We ran G0W0@r²SCAN on ZnInAsTe (Pmn21) (start: r²SCAN) and found that its minimum direct gap from r²SCAN-based G₀W₀ is 1.32 eV and its minimum direct gap minus fundamental gap from G0W0 on top of r2SCAN is 0.00 eV. When Mo3Zn2N (P4132) is calculated with r²SCAN, the total magnetic moment per atom is 0.0 Bohr magnetons per atom. When the point defect Ni_i in TiNb3Sn2C2 (P3m1) is calculated with r²SCAN, the Ni binding energy (one added atom) is -1.95 eV, the lattice volume expansion due to a single nickel interstitial is 14.8 Å3 and the M_tot(host cell + one Ni atom) − M_tot(host cell) is 0.00 μ_B. We ran r²SCAN+rVV10 on a (110) slab of InAs (indium(III) arsenide) and found that its adsorption energy of H2O calculated with this run's functional is -0.87 eV.